Simulation summary

We ran PET-OMAD-S (machine-learned potential) on SrCu3Ge2 (space group C2/m) and found that its bulk modulus is 74 GPa. We ran PBEsol on BaPd8P2 (space group C2/m) and found that its volume is 16 Å³/atom.